{"compound": "H/Si(110) (initially one H atop each surface Si) with 0.8 × 10¹⁴ cm⁻² of added HF", "system": "recoil ejection of SiHF from the surface, SiHF group with 2 Si–Si bonds to the solid and its Si at 1.45 Å below the outermost atom, launched as a whole with 6.557 eV along the outward normal, 1.25 nm² surface cell, T = 0 K, single trajectory", "method": "r2SCAN molecular dynamics", "SiHF center-of-mass kinetic energy along the surface normal at 10.3 fs [eV]": 5.78, "SiHF center-of-mass kinetic energy along the surface normal at 22.3 fs [eV]": 4.04, "SiHF center-of-mass kinetic energy along the surface normal at 35.8 fs [eV]": 2.36, "SiHF center-of-mass kinetic energy along the surface normal at 55.3 fs [eV]": 0.99, "SiHF center-of-mass kinetic energy along the surface normal at 86.8 fs [eV]": 0.41}